the first intermediate in the aqueous oxidation of the Zn-S bond of Zn(OH)(H2O)2-SH (a cluster model of ZnS) by Br2, 3 further explicit waters, etchant at 1 mol/L, multistep oxidation; at this point: with the bond whole and no new group other than water on the metal | ωB97M-V/SMD//B3LYP-D4 | Zn-S Wiberg bond order (bond to the leaving group) 0.25 | intrinsic atomic orbital charge on the central Zn 1.51 e | intrinsic atomic orbital charge on the leaving S -0.38 e